{"formula": "Sr2RuSnO6", "sg": "P4/mmm, tetragonal", "xc": "PBE", "remark": "not the ground state; doubtful", "spin polarisation near the Fermi level [%]": -30.57}